Calculated properties

According to HSE, a C vacancy near the interface of SiO2 on 4H-SiC(11-20) (3.8 Å into the 4H-SiC from interface 1, at a site bonded to 4 Si) (remark: one site in one model; a metastable level; this method missed its lab check) has an ε(0/-1) − E_VBM, 4H-SiC of 2.83 eV, an energy of the 4H-SiC CBM above the 0/-1 transition level of 0.30 eV, an ε(0/-1) − E_VBM, a-SiO2 of 5.22 eV, a (0/-1) charge transition level below the CBM of amorphous SiO2 of 2.25 eV, an ε(-1/-2) − E_VBM, 4H-SiC of 2.83 eV and an energy of the 4H-SiC CBM above the -1/-2 transition level of 0.31 eV.